First-principles data

According to r²SCAN with spin–orbit coupling, RbNaB₂Br₈ (R-3) has a SOC-induced valence-band spin splitting of 0.00 meV, a VB spin-splitting coefficient α of 0.00 eV Å, a conduction-band spin splitting of 0.00 meV and a coefficient α of the linear-in-k spin splitting in the conduction band of 0.00 eV Å.
At the r²SCAN with spin–orbit coupling level, C7H11Cl3O (P-1) shows a SOC-induced valence-band spin splitting of 0.00 meV, a VB spin-splitting coefficient α of 0.00 eV Å, a conduction-band spin splitting of 0.00 meV and a coefficient α of the linear-in-k spin splitting in the conduction band of 0.00 eV Å.
According to r²SCAN with spin–orbit coupling, KDP-type NH₆AsO₄ has a SOC-induced valence-band spin splitting of 10 meV and a conduction-band spin splitting of 0.00 meV.
According to r²SCAN with spin–orbit coupling, Cs₅BiO (cesium bismuth oxide) (Immm) has a SOC-induced valence-band spin splitting of 0.00 meV, a VB spin-splitting coefficient α of 0.00 eV Å, a conduction-band spin splitting of 0.00 meV and a coefficient α of the linear-in-k spin splitting in the conduction band of 0.00 eV Å.
At the r²SCAN with spin–orbit coupling level, ZrTiS₆ (zirconium titanium sulfide) (Pm) shows a SOC-induced valence-band spin splitting of 0.00 meV and a conduction-band spin splitting of 0.00 meV.
At the r²SCAN with spin–orbit coupling level, K₃Y₃SnS₈ (potassium yttrium tin sulfide) (R-3m) shows a SOC-induced valence-band spin splitting of 0.00 meV, a VB spin-splitting coefficient α of 0.00 eV Å, a conduction-band spin splitting of 0.00 meV and a coefficient α of the linear-in-k spin splitting in the conduction band of 0.00 eV Å.
According to r²SCAN with spin–orbit coupling, C₇H₈ClNO₂ (P2₁/c) has a SOC-induced valence-band spin splitting of 0.00 meV, a VB spin-splitting coefficient α of 0.00 eV Å, a conduction-band spin splitting of 0.00 meV and a coefficient α of the linear-in-k spin splitting in the conduction band of 0.00 eV Å.
According to r²SCAN with spin–orbit coupling, CaAg₂F₄ (calcium silver fluoride) (Cmmm) has a SOC-induced valence-band spin splitting of 0.00 meV, a VB spin-splitting coefficient α of 0.00 eV Å, a conduction-band spin splitting of 0.00 meV and a coefficient α of the linear-in-k spin splitting in the conduction band of 0.00 eV Å.
At the r²SCAN with spin–orbit coupling level, Li₂SrThSe₄ (lithium strontium thorium selenide) (P2/m) shows a SOC-induced valence-band spin splitting of 0.00 meV, a VB spin-splitting coefficient α of 0.00 eV Å, a conduction-band spin splitting of 0.00 meV and a coefficient α of the linear-in-k spin splitting in the conduction band of 0.00 eV Å.
According to r²SCAN with spin–orbit coupling, Cs₃OCl (Pnma) has a SOC-induced valence-band spin splitting of 0.00 meV, a VB spin-splitting coefficient α of 0.00 eV Å, a conduction-band spin splitting of 0.00 meV and a coefficient α of the linear-in-k spin splitting in the conduction band of 0.00 eV Å.
According to r²SCAN with spin–orbit coupling, Y₂CBr₂ (R-3m) has a SOC-induced valence-band spin splitting of 0.00 meV, a VB spin-splitting coefficient α of 0.00 eV Å, a conduction-band spin splitting of 0.00 meV and a coefficient α of the linear-in-k spin splitting in the conduction band of 0.00 eV Å.
At the r²SCAN with spin–orbit coupling level, C₁₀H₂₀O₄ (P-1) shows a SOC-induced valence-band spin splitting of 0.00 meV, a VB spin-splitting coefficient α of 0.00 eV Å, a conduction-band spin splitting of 0.00 meV and a coefficient α of the linear-in-k spin splitting in the conduction band of 0.00 eV Å.